Task: estimate the rev-vdW-DF2 result for the reaction Mo(C2H5)Cl3* → Mo(C2H4)Cl3* + H* on Mo(110) (remark: this method puts whole depositions too far uphill; a bond is so stretched that an adsorbate may be little more than its pieces).
Answer: reaction energy (each species adsorbed separately) -0.84 eV

Q: What does optB88-vdW//rev-vdW-DF2 give for the elementary step *AlH3(N(CH3)3) → *AlH3 + *N(CH3)3 on the (0001) surface of ruthenium (remark: this method puts whole depositions too far uphill)?
A: The reaction energy (each species adsorbed separately) is 0.52 eV.